Simulation summary

Q: What does r²SCAN+rVV10 give for YTaGeH [P4/nmm]?
A: The volume is 15.9 Å³/atom.

Task: estimate the r²SCANh result for Sr16Ge15SiO48 [Fm-3m].
Answer: volume 10.8 Å³/atom